Computed values

1. B1 Ni3 Sr1 (Imma, orthorhombic): hybrid DFT (HSE06) electronic DOS in a window of about ±0.2 eV centered on the Fermi energy 0.264 states/eV per atom, modulus of rigidity (Hill average) 46.31 GPa, Young's modulus E in the Hill approximation 120.2 GPa, ν_VRH 0.298, speed of sound (longitudinal, polycrystalline) 5.098 km/s, transverse acoustic velocity vT in polycrystalline form 2.733 km/s
2. Ti3NbAlCo (Amm2): DFT (PBEsol) electronic DOS in a window of about ±0.4 eV centered on the Fermi energy 1.036 states/eV per atom, spin polarization near the Fermi level 0.69 %, largest local spin magnetic moment μ_spin 0.706 μB
3. Y2FeAu (P4/mmm), +0.75% biaxial strain in the (001) plane: DFT (PBEsol) (remark: doubtful) largest local spin magnetic moment μ_spin 1.635 μB, magnetocrystalline anisotropy energy E_MCA (positive favors an easy axis) -0.237 meV atom⁻¹, energy difference ΔE with respect to the unstrained lattice 0.598 meV atom⁻¹
4. KSbI4 (C2/m): HSE06+D3 calculated lowest direct band-gap energy E_dir 2.244 eV
5. TiGeO4 (Cm): GW (G0W0@PBEsol) calculated lowest direct band-gap energy E_dir 5.103 eV
6. W4Te7S (Pm), -0.75% biaxial strain in the (001) plane: r2SCAN+D3(BJ) atomic volume 25 Å³/atom
7. Se1 Si1 Ti1 (P4/nmm, tetragonal): PET-OMAD-S (machine-learned potential) lowest Γ-point phonon frequency excluding acoustic modes (imaginary reported as negative) 131.2 cm⁻¹
8. Cr1 N5 V1 W3 (R3m, rhombohedral), at p = 1.5 GPa: DFT (PBEsol) (remark: not the ground state) atomic volume 9 Å³/atom
9. Al1 Co3 Nb2 (P4/mmm, tetragonal), +3% equibiaxial strain in (110): DFT (r2SCAN) calculated band gap Eg 0.0 eV
10. Cl3 H4 P1 Pb1 (R3, rhombohedral): DFT (PBEsol) orientationally averaged effective hole mass (harmonic average) 0.206 m_0
11. Cd4HgS4Te (Cm), -0.8% biaxial strain in the (001) plane: hybrid DFT (HSE06) atomic volume 27 Å³/atom
12. hexagonal Gd2O3 (P-3m1), +1.8% shear strain between [11-20] and [1-100]: rigid-ion Morse (force field) energy difference ΔE with respect to the unstrained lattice 0.345 meV atom⁻¹, stress in shear 0.418 GPa